Calculated properties

Calculations on the (100) surface plane of tetragonal KHBr2 in I4/mcm, no. 140 (film 10.9 angstroms in thickness) with DFT-PBEsol yield an E_surf of 0.1 J m⁻².

Calculations on the (11-20) surface plane of rhombohedral Mo3W4 in R3m, no. 160 (film 6.7 angstroms in thickness) with PET-OMat-S (machine-learned potential) yield an E_surf of 3.1 J m⁻².

With DFT (r2SCAN), we obtain for the (100) surface plane of Ruddlesden–Popper TiPrNaO4 (film 7.4 angstroms in thickness) an E_surf of 0.9 J m⁻².

With r2SCAN+D4+SOC, we obtain for the (110) surface of BaPo in Fm-3m (7.5 Å film) (remark: doubtful: it includes the strain energy of another functional's geometry) an E_surf of 0.6 J m⁻².

With r2SCAN+SOC, we obtain for the (11-20) surface plane of hexagonal IrTiGe in P-6m2, no. 187 (film 10.6 angstroms in thickness) (remark: doubtful: it includes the strain energy of another functional's geometry) an E_surf of 2.1 J m⁻².

Calculations on the (110) surface plane of tetragonal AuRu2Y3 in P4/mmm, no. 123 (film 7.2 angstroms in thickness) with r2SCAN+D3(BJ)+SOC yield an E_surf of 1.8 J m⁻².

With hybrid DFT (HSE06), we obtain for the (11-20) surface plane of hexagonal HfPo in P63/mmc, no. 194 (film 7.4 angstroms in thickness) (remark: doubtful: it includes the strain energy of another functional's geometry) an E_surf of 0.6 J m⁻².

With DFT (r2SCAN), we obtain for the (110) surface plane of tetragonal Ni5Sc4Ca in P4/mmm, no. 123 (film 9.0 angstroms in thickness) an E_surf of 1.3 J m⁻².